the gas-phase dissociative electron attachment e⁻ + TiCl(OH)3 → TiCl(OH)2⁻ + OH
functional: B2GP-PLYP-D3(BJ)//ωB97X-D3(BJ)
remark: not checked against measurements; a ground state's spin is unsure
thermodynamic threshold (T = 0 K): 3.91 eV

vacancy-compensated Pr-doped Pca2₁ HfO2, Pr on 6.25% of cation sites and vacancies on 1.56% of O sites, no applied stress, one SQS realization with cell contents Hf30Pr2O63
functional: LDA
remark: not checked against measurements
lattice parameter a: 5.208 angstrom
cell length b: 5.001 angstrom
unit-cell dimension along the c axis: 5.037 angstrom

Co_1 on Ti(0001)
functional: r2SCAN+rVV10
remark: this method missed its lab check on barriers; functionals disagree on its spin
adatom migration barrier for hopping in the most favorable direction: 0.126 eV

hcp Ru(10-10) roughened by 0.5 monolayer of its own atoms on random lattice sites and then under a thin melt-quenched RuO2 layer, layer areal density 42 atoms nm⁻², mean over 2 realizations, cleaved with the outermost plane 0.78 Å above the second, in-plane cell area 92 Å²
functional: r2SCAN
remark: not checked against measurements; a learned potential made the layer
k∥-conserving fraction of electron reflection: 0.28
electron interband reflection coefficient: 0.59